## NH<sub>2</sub>/NH-terminated β-Si<sub>3</sub>N<sub>4</sub>(0001) (6.0 and 6.0 nm⁻², respectively), reaction N-H* + ScCp3 → N-Sc(C5H5)2* + CpH (first ligand exchange), in-plane supercell area of 1.50 nm²
r2SCAN+rVV10 results
length of the newly formed Sc–N bond in the product: 2.06 Å

## bcc W, Va<sub>W</sub>-mediated Mo<sub>W</sub> diffusion, path: the lowest for long-range travel
r²SCAN results
remark: a rival form or path lies close; the same calculation in PBEsol missed its lab check
activation volume for migration (positive when the barrier increases with pressure): 0.8 Å³
rate of change of the diffusion barrier with equibiaxial tensile strain in the (110) plane, lowest value over orientations: -74 meV/%
highest slope of migration energy vs. tensile biaxial strain in the (110) plane among hop orientations: 36 meV/%
slope of the hopping barrier versus tensile strain for uniaxial loading along [100]: -7 meV/%

## the reaction RuOF4* → RuOF3* + F* on Ru(0001) precovered with 11.8 F per nm², 1.02 nm² cell
optB88-vdW//rev-vdW-DF2 results
remark: the same calculation in rev-vdW-DF2 missed its lab check on clean surfaces' barriers; it binds differently on the clean surface
transition-state destabilization relative to the clean surface, both energies referenced to the gas (positive = less stable): 5.21 eV

## β-Ga<sub>2</sub>O<sub>3</sub> (C2/m, #12), Fe–Ca complex (Fe<sub>Ga</sub>–Ca<sub>Ga</sub>), charge +1, spin 3/2, on the Ga site with 6 O at a mean 2.00 Å and the Ga site with 6 O at a mean 2.00 Å, about C1 symmetry, nucleus: O with 1 Fe at 1.83 Å and 2 Ga at 1.90 to 2.02 Å, 1.83 Å from the atom with the most spin
r2SCAN on HSE06 geometries results
remark: the ground state is unsure
eQV_zz/h at the ¹⁷O nucleus: -5.52 MHz
net unpaired spin inside the atomic Voronoi polyhedron: 0.092 electrons